Computed values

A Ga atom (bonded to 4 O; 3.63 Å from the defect) at an O vacancy (charge +2; the missing O was bonded to 1 In, 1 Ga and 2 Zn; nearest metals Zn at 1.9 Å, Ga at 2.4 Å, Zn at 2.5 Å, In at 2.6 Å and Ga at 3.4 Å) in amorphous-phase InGaZnO4 was studied in r²SCAN (remark: such values missed their lab check; a learned potential made the glass; includes a lasting rearrangement of the glass), where its C_Q(⁷¹Ga) equals 17.3 MHz and its quadrupolar asymmetry parameter η_Q equals 0.43.